Computed values

monoclinic yttrium diselenide (P2₁/c) / HSE06 / calculated electronic band gap 0.50 eV
KCd2Zn2Sb3 (P63/mmc) / r²SCAN+rVV10 / volume per atom 29.0 Å3/atom
RuRh2AgZn4 (I4/mmm) / r2SCAN / crystallographic density Dx 10.24 g/cc / cohesive energy per atom 3.47 eV per atom / density of states at the Fermi energy 0.722 per eV per atom
monoclinic Na₃PbCl₆ (P2₁/c) / r²SCAN+rVV10 / volume per atom 24.8 Å3/atom